| crystal | case | theory | remark | result |
|---|---|---|---|---|
| thermal ALD of TiAl on Al-terminated γ-TiAl(110) from Ti(CH3)Cl3, then AlH(CH3)2 | doses: 10 Pa for 2 s then 100 Pa for 10 s, with 5 s purges | a mean-field microkinetic model on r2SCAN+rVV10//rev-vdW-DF2 (worse than guessing on published processes) | this model missed its lab check; growth from the precursor alone may be false; the model has no sink for the precursor's carbon, so any that stays limits growth; some by-products' volatility is assumed; saturation is unsure, as dense layers rebuild the surface; the slab's lower magnetic state isn't used; self-limited growth, off the film's composition, with solid TiC favoured; the precursor alone deposits more if its residues can form a compound; the outcome rests on a by-product's vapour pressure, which is very unsure | net GPC (Al, 200 °C) 2.8 atoms/nm²; net GPC (Ti, 200 °C) 1.3 atoms/nm² |
| reaction of NbI5 with HCOOH to form Nb(HCOO)I4 and HI in the gas phase | - | ωB97X-D3(BJ) | - | length of the reacting Nb–I bond in the first reactant 2.60 angstrom; Mayer bond index for the Nb-I bond that reacts in the first reactant 1.27; Hirshfeld stockholder charge of the first reactant's niobium atom 0.46 e; H–O bond length (reacting bond, second reactant) 0.97 angstrom; MBO of the reacting H–O bond in reactant 2 0.95 |